DFT results

At the r²SCAN level, a silver substitutional on gold in cubic AuNiSb (No. 216) (site fraction 1/8) shows a unit-cell parameter a of 6.032 Å, an average distance from the dopant site to its 4 nearest neighbors of 2.622 Å and a change in cell volume per atom of -0.009 %.
At the MACE-MPA-0 (machine-learned potential) level, a neutral aluminum antisite on the copper site (site 2 of 3) in trigonal Ti$_5$Cu$_3$Al$_2$ (No. 156) (vs. pure elements, 40 atoms/cell) shows a formation energy of -0.82 eV.
At the HSE06 level, neutral interstitial selenium in monoclinic K$_2$SnZrSe$_4$ (No. 10) (vs. pure elements, 32 atoms/cell) (remark: doubtful: it includes the strain energy of another functional's geometry) shows a formation energy of 1.00 eV.
At the HSE06 level, the (100) surface of SrRhZn (P4/nmm) (9.0 Å film) (remark: doubtful) shows a density of electronic states g(E) within roughly 0.2 eV on either side of the Fermi level of 0.247 states/eV per atom.